DFT results

Q: What does DFT (PBEsol) give for Li3AgMg2C4O12 in P1?
A: The energy of mixing from Ag2MgC2O6 and Li2MgC2O6 in the R-3 structure is 15.49 meV/atom.

Q: What does r2SCAN+rVV10 give for LiAgMgC2O6 in P1 (remark: doubtful: it includes the strain energy of another functional's geometry)?
A: The energy of mixing from Ag2MgC2O6 and Li2MgC2O6 in the R-3 structure is 27.64 meV/atom.